A surface Ru atom (bonded to 6 Al and 4 Ru, and to O of the adsorbate; 0.1 Å above the adsorbate-free surface's top heavy atom) beside intact adsorbed MeOH on clean (110) surface of RuAl (adsorbate coverage of 1.00 per nm²) was studied in r²SCAN ΔSCF on r²SCAN+rVV10 geometries (remark: its lab check passed, but had no case like this; its calibration, in a metal, may not carry over), where its Ru 3d5/2 core-level binding energy relative to EF (calibrated against one experimental peak) equals 278.81 eV.
An oxygen self-interstitial in wurtzite ZnO (q = 0) was studied in r²SCAN (remark: such values missed their lab check), where its O 1s XPS binding energy shift from the pristine host (initial-state approximation, one atom 3.6 Å away from the defect center) equals 0.05 eV and its O 1s XPS binding energy shift from the pristine host (initial-state approximation, one atom 4.1 Å away from the defect center) equals -0.12 eV.
One impact of a neutral 14 eV Ar atom on (0001) face of graphite (θi = 60° from the normal, impact parameters b1 = 1.74 Å and b2 = 1.03 Å (both top-layer C), Ts = 0 K) was studied in r²SCAN molecular dynamics (remark: one trajectory, not a mean), where its final KE of the retained atoms (t = 192 fs) equals 2.51 eV, its end-of-run PE gain (after 192 fs) equals 1.34 eV and its energy dissipated by the damping representing the surrounding solid by the end of the 192 fs run equals 0.91 eV.
the reactant complex of the gas-phase oxidative addition Ru(CO)3 + SiH2Cl2 → Ru(SiH2Cl)Cl(CO)3 (singlet) was studied in ωB97X-D3(BJ), where its entropy difference ΔS vs. free reactants (298 K, 1 bar) equals -157.8 J/(mol K) and its net Hirshfeld charge on the first reactant moiety equals -0.19 e.
Within vdW-DF2, GaMe3 adsorbed on W(110), with half a layer of O in threefold hollows (2×1) (not dissociated, surface concentration 0.88E14 cm-2) (remark: not checked against measurements; at best metastable, as a reacted form is lower in r2SCAN+rVV10) is found to have an adsorption energy E_ads (negative = exothermic) of -0.62 eV.
Within r²SCAN, the N_O defect in a-In-Ga-O (In/Ga = 1/1) (in place of an O atom that had two Ga neighbors at 1.88 and 1.90 Å and one In neighbor at 2.18 Å) (remark: a learned potential made the glass; not checked against measurements, and a related check on crystals missed; one site in one model; may include the glass's own relaxation) is found to have a (+1/-1) thermodynamic transition level above the valence band edge of 0.94 eV.
2D SnTe (monolayer, SnS prototype) (biaxially strained by +1%, initialized in a polar state and then relaxed) was studied in r²SCAN (remark: not checked against measurements), where its valence band edge Ev relative to the vacuum above the top surface equals -4.434 eV and its CBM vs. vacuum (top surface) equals -3.325 eV.
Within r²SCAN molecular dynamics, one impact of a neutral 15 eV Ar atom on clean (111)-oriented copper surface (θi = 0° from the normal, aim point 0.1 Å off the topmost Cu, impact parameter b = 0.10 Å (top Cu) and 1.36 Å (Cu, 2.1 Å deep), T_slab = 0 K, depth = 0 at the topmost host atom, positive downward) (remark: one trajectory, not a mean) is found to have a depth of the projectile at t = 1.3 fs of -3.99 angstrom, a depth of the projectile at t = 8.9 fs of -3.34 angstrom, a depth of the projectile at t = 16.6 fs of -2.69 angstrom, a depth of the projectile at t = 24.4 fs of -2.04 angstrom, a depth of the projectile at t = 35.1 fs of -1.37 angstrom and a depth of the projectile at t = 60.2 fs of -1.88 angstrom.
Within HSE06//r²SCAN+rVV10, the reaction HCl(g) → Cl(surface) + 1/2 H2(g) on β-Si3N4(10-10) after adsorption of 13.6 chlorine atoms per nm² on the clean surface (periodic surface cell, 1.32 nm² in area) (remark: not checked against measurements; a rebuilt layer, which a real surface needn't reach) is found to have a cumulative average reaction energy up to this coverage, starting from zero of 0.23 eV.
a 5-layer stack of BN in Ab Bc Ab Bc Cb stacking (sites lettered from the bottom, anions in capitals) was studied in LDA (remark: not checked against measurements), where its valence band edge Ev relative to the vacuum above the top surface equals -5.985 eV and its CBM vs. vacuum (top surface) equals -1.942 eV.
Within ωB97X-D3(BJ), gaseous Ru(acac)2(CO) (acac: acetylacetonate) is found to have a μ of 1.75 D.
Within rev-vdW-DF2, the band of the Ge-Si stretch of SiH2 bonded to C and Ge (mixed with the motion of the slab's own bonds; one mode per cell) at the reacting site after the step SiH3CH3(g) → SiH2CH3* + H* (at the two atoms of one dimer (bare Si and bare Ge)) on bare Si(001)-2×1 (computational cell 2.4 nm² in area) (remark: the product may have lower forms) is found to have an average bond length for the stretching mode of 2.393 angstrom.
Within optB88-vdW//r²SCAN+rVV10, the reaction O-H* + MoCl5 → O-MoCl4* + HCl at a full inhibitor layer of acetylacetone (enol) (bound by Hacac + OH* → C5H7O2* + H2O; 3.3 per nm²), less one molecule per cell, on amorphous HfO2 with 6.7 OH per nm² (1.19 nm² cell) (remark: not checked against measurements; one patch of a glass that a learned potential made) is found to have a transition-state energy relative to the separated reactants of -0.29 eV, a ΔE‡ (from the adsorbed state) of 0.68 eV, a ΔE‡ shift of the TS level by the inhibitor (inhibited − uninhibited, best site on each) of 1.59 eV, a ΔE, separated reactants → adsorbed products of -1.35 eV and a reaction energy from the separated reactants to the separated products of -1.25 eV.
ZrO2:Lu (Pca2₁, 6.25% cation-site substitution, 1.56% of O sites vacant for charge balance) ((111) epitaxial film, 0% biaxial strain, alloy modeled by one Zr30Lu2O63 SQS) was studied in r²SCAN+rVV10 (remark: not checked against measurements), where its calculated band gap Eg (counting any defect levels) equals 3.73 eV.
the reaction Ta(N(CH3)2)2* → Ta(CH3NCH2)(N(CH3)2)* + H* on N-terminated ε-TaN(10-11) was studied in RPBE//rev-vdW-DF2 (remark: the barrier may be too low, as DFT didn't follow the whole path), where its intrinsic activation energy of the surface step, from the adsorbed reactant equals 0.69 eV.
the gas-phase reaction Al(N(CH3)2)(CH3)2 → AlH(CH3)2 + CH3NCH2 was studied in r²SCAN-D4//PBE0-D3(BJ) (remark: the same calculation in ωB97M-V missed its lab check), where its molar enthalpy of reaction at 298 K equals 193.9 kJ/mol.
A vacancy on the aluminum sublattice in theta-Al2O3 [C2/m, no. 12] (charge +2, spin 3/2, on the Al site with 4 O at a mean 1.77 Å, about C1 symmetry, nucleus: O with 1 O at 1.32 Å and 1 Al at 2.16 Å, 6.36 Å from the atom with the most spin) was studied in HSE (remark: a lower, rearranged state exists; the state is in doubt; the ground state is unsure), where its p-orbital spin population in the atom's PAW sphere equals 0.530 electrons.
the aqueous cleavage of the Si-O bond of Si(OH)3-OSiH3 (a cluster model of SiO2) by HF with H3O⁺ (3 further explicit waters, etchant at 1 mol/L, its parts already together, associative path) was studied in ωB97M-V/SMD//B3LYP-D4 (remark: this method missed its lab check), where its ΔE‡_elec(gas) contribution to ΔG‡ (25 °C) equals 25.0 kJ/mol, its continuum solvation contribution to ΔG‡ at 25 °C equals -42.4 kJ/mol, its zero-point correction to the Gibbs free energy barrier at 25 °C equals 21.1 kJ/mol, its thermal enthalpy contribution to the Gibbs free energy of activation at 25 °C equals -3.7 kJ/mol and its contribution of the entropy of activation to ΔG‡ at 25 °C (−TΔS‡) equals 62.5 kJ/mol.
Within ωB97M-V//ωB97X-D3(BJ), gaseous GeHCl2 (name: dichlorogermyl radical) (remark: not checked against measurements) is found to have a vertical ionization potential of 9.27 eV, an adiabatic IP of 8.16 eV, an EA_vert of 2.14 eV, an electron affinity E(optimized neutral) − E(optimized anion) of 3.05 eV and a vertical electron detachment energy of the anion of 3.63 eV.
splitting of CCHCHCHC* into co-products CHCHC* and CHC* on the (10-11) face of ruthenium was studied in non-spin-polarized r²SCAN+rVV10//rev-vdW-DF2 in VASP (remark: the same calculation in rev-vdW-DF2 missed its lab check; these minima needn't be the lowest), where its Ea,fwd (from the adjacent pre-TS minimum) equals 1.102 eV and its reverse barrier from the local minimum just after the transition state equals 0.481 eV.
Rh(acac)3 adsorbed on Rh(111) precovered with 0.6 acac per nm² (1.57 nm² cell, acac: acetylacetonate) was studied in rev-vdW-DF2 (remark: this method missed its lab check on clean surfaces), where its E_ads (negative if bound) equals -2.49 eV and its change in adsorption energy relative to the clean surface (positive = weaker binding) equals -0.05 eV.
Fluorine incorporated on the carbon sublattice in 4H-SiC [P63mc, no. 186] (4H polytype, charge +2, spin 1/2, on the quasi-cubic site of C, about Cs symmetry, nucleus: Si with 4 C at 1.87 to 1.91 Å, 2.88 Å from the atom with the most spin, mean of 2 alike) was studied in HSE (remark: this charge is never the stable one), where its atomic spin population (Voronoi partitioning) equals 0.016 electrons, its s-orbital spin population in the atom's PAW sphere equals 0.003 electrons, its p-orbital spin population in the atom's PAW sphere equals 0.003 electrons and its d contribution to the site's PAW-sphere spin magnetisation equals 0.003 electrons.
Within B2GP-PLYP-D3(BJ)//ωB97X-D3(BJ), the gas-phase dissociative electron attachment e⁻ + Mo(NtBu)(NH2) → Mo(NH2)⁻ + NtBu (remark: not checked against measurements) is found to have an Eth (thermochemical, 0 K) of 4.50 eV.
Within RPBE on rescaled r²SCAN geometries, C trapped at a vacancy of Al in CuAl2 [I4/mcm] (remark: not checked against measurements) is found to have a base-10 logarithm of the number of vacancies per host atom needed to bind half of the carbon atoms at 100 °C of -4.3, a base-10 logarithm of the number of vacancies per host atom needed to bind half of the carbon atoms at 400 °C of -2.7 and a base-10 logarithm of the number of vacancies per host atom needed to bind half of the carbon atoms at 800 °C of -2.0.